Calculated properties

Crystal	Space group	System	Method	Remark	Result
second intermediate in the aqueous cleavage of the Si-O bond of Si(OH)2-O in the ring Si(OH)2O(SiH2O)4 (a cluster model of SiO2) by HF2⁻ with NH4⁺	-	3 further explicit waters, etchant at 1 mol/L, its parts already together, associative path; at this point: adduct	ωB97M-V/SMD//B3LYP-D4	-	WBI of the Si–O bond to the leaving group 0.38; IAO-derived charge of the silicon center 1.91 e; net atomic charge of the leaving O from IAO population analysis -0.89 e; new-bond Si–F Wiberg index 0.52
4H-SiC	P63mc, hexagonal	complex formed by a substitutional As impurity at the Si site and a Si antisite on the C site, 4H polytype, charge 0, spin 1/2, on the hexagonal site of C and the quasi-cubic site of Si, about Cs symmetry, nucleus: As with 3 C at 1.97 to 1.98 Å and 1 Si at 2.21 Å, part of the defect and with the most spin	DD-PBE0 on HSE06 geometries	this charge is never the stable one; the isotropic part lacks core polarization	⁷⁵As isotropic hyperfine coupling constant a_iso 1346 MHz; ⁷⁵As dipolar hyperfine coupling A_dip (A∥ = A_iso + 2A_dip) 37.3 MHz
Ni(CO)4/CH3CH(CH3)OH thermal ALD process for Ni on Ni(111)	-	doses: 10 Pa for 2 s then 100 Pa for 10 s, with 5 s purges	a mean-field microkinetic model on RPBE//rev-vdW-DF2 (worse than guessing on published processes)	this model missed its lab check; the model has no sink for the precursor's carbon, so any that stays limits growth; unlimited, CVD-like growth from an endless supply of gas	net Ni deposition per ALD cycle at 100 °C 740 atoms/nm²; net Ni deposition per ALD cycle at 200 °C 80000 atoms/nm²; net Ni deposition per ALD cycle at 300 °C 170000 atoms/nm²; net Ni deposition per ALD cycle at 400 °C 160000 atoms/nm²
niobium at the Σ5 (210)[001] symmetric tilt grain boundary in fcc iridium	-	one solute per 0.83 nm² of boundary area	r2SCAN	only its sign was checked against measurements; the fracture surfaces are metastable	change in ideal work of separation per segregant atom, Rice-Wang thermodynamic model, segregant remaining at its as-fractured site (negative if embrittling) 0.20 eV; segregation-induced change in ideal work of fracture per unit area, solute staying at its as-cleaved site 0.04 J m-2
Sn diffusion along the (11-21)[1-100] symmetric tilt grain boundary in hcp Ru	-	-	PBEsol	the same calculation in r2SCAN missed its lab check	ΔE_sub of Sn relative to the most stable Sn state there 0.00 eV; E(Sn_Ru + V_Ru pair) − E(most stable Sn state there) 1.44 eV
amorphous In-Ga-Zn oxide (In:Ga:Zn = 1:4:1)	-	O atom (bonded to 2 In and 1 Ga at 1.85 to 2.17 Å), defect-free, quenched sample 6	LAK on r2SCAN geometries	such values missed their lab check; a learned potential made the glass	¹⁷O C_Q 4.74 MHz
F2 + clean bixbyite In2O3(111) system	-	undissociated, 0.56 molecules/nm²	rev-vdW-DF2//r2SCAN+rVV10	not checked against measurements; at best metastable, as a reacted form is lower in r2SCAN+rVV10	Ead (negative values indicate attraction to the surface) -0.38 eV
beta-Ga2O3	C2/m, monoclinic	complex formed by a substitutional S impurity at the O site and a Ga-site vacancy, charge 0, spin 1/2, on the Ga site with 4 O at a mean 1.84 Å and the O site with 3 Ga at a mean 1.87 Å, about C1 symmetry, nucleus: O with 3 Ga at 1.92 to 1.98 Å, 2.4 Å from the atom with the most spin	r2SCAN on HSE06 geometries	a lower, rearranged state exists	net unpaired spin inside the atomic Voronoi polyhedron 0.220 electrons
gaseous GeF(OH)2	-	name: fluorodihydroxogermanium	binary-encounter-Bethe (BEB) theory on G0W0 levels//ωB97X-D3(BJ)	this method missed its lab check	peak value of the total electron ionisation cross-section Q_ion 8.09 Å²
SiH2I2 on the bare copper (100) surface	-	undissociated, 0.99 molecules/nm²	r2SCAN+rVV10	at best metastable, as a reacted form is lower in r2SCAN+rVV10	Q_Bader(adsorbate), net -0.24 e; adsorbate-induced work-function shift, Δφ -0.17 eV
reaction [Ti(H2O)6]³⁺ + C6H4O2²⁻ ⇌ [Ti(C6H4O2)(H2O)4]⁺ + 2 H2O in aqueous solution	-	ligand, in any protonation state: catecholate	ωB97M-V/SMD//B3LYP-D4 with no outer waters	this method missed its lab check; the method's mean absolute error on like measurements is 9.3 log units	log10 K_assoc at T = 25 °C 41.7; ΔG°_rxn(25 °C) -237.9 kJ/mol
reconstructed F-terminated a-SiO2 surface	-	one impact of a neutral 25 eV Ar atom, normal incidence, aimed 0.1 Å from the highest Si atom, on a line passing 0.89 Å from an F 0.8 Å above the top and 0.10 Å from an Si 0.4 Å below the top, slab at 0 K, depths below the host's highest atom, negative above it	r2SCAN molecular dynamics	one trajectory, not a mean; a learned potential made the glass	ΔE_pot at 42.8 fs 11.21 eV; ΔE_pot at 62.5 fs 12.18 eV; ΔE_pot at 80.1 fs 12.14 eV; ΔE_pot at 97.7 fs 12.52 eV; ΔE_pot at 140.2 fs 14.68 eV; ΔE_pot at 181.2 fs 11.99 eV
O vacancy near the o-Hf0.5Zr0.5O2(100)/a-Al2O3 interface	-	2.1 Å from interface 2 on the o-Hf0.5Zr0.5O2 side, site with 1 Hf and 2 Zr neighbours	r2SCAN	one site in one model; the same calculation in HSE06 missed its lab check	effective correlation energy U (negative for negative-U behavior), charge state +1 0.48 eV; effective correlation energy U (negative for negative-U behavior), charge state 0 1.09 eV; effective correlation energy U (negative for negative-U behavior), charge state -1 -0.01 eV
gaseous PtCl2(PMe3)	-	name: dichloro(trimethylphosphine)platinum	ωB97M-V//ωB97X-D3(BJ)	-	Pt 5d character of the vertically ionized orbital 56 %; Cl 3p character of the vertically ionized orbital 43 %; r_rms (ionized orbital, vertical ionization) 1.9 Å
amorphous In-Ga-Zn oxide (In:Ga:Zn = 2:1:2)	-	O atom (bonded to 2 In and 2 Zn at 1.94 to 2.15 Å), defect-free, quenched sample 5	LAK on r2SCAN geometries	such values missed their lab check; a learned potential made the glass	¹⁷O C_Q -1.49 MHz
aluminum nitride AlN	-	complex formed by a substitutional Hf impurity at the Al site and a substitutional Zr impurity at the Al site, charge -1, spin 1/2, about Cs symmetry, nucleus: Al with 4 N at 1.88 to 1.90 Å, 5.41 Å from the atom with the most spin, mean of 2 alike	DD-PBE0 on HSE06 geometries	-	²⁷Al quadrupolar coupling constant 1.81 MHz; net unpaired spin inside the atomic Voronoi polyhedron 0.002 electrons